Simulation summary

Within r2SCAN, the (010) surface of Zr2Ni3 [Cmcm] (no spin) is found to have a work function of 3.82 eV.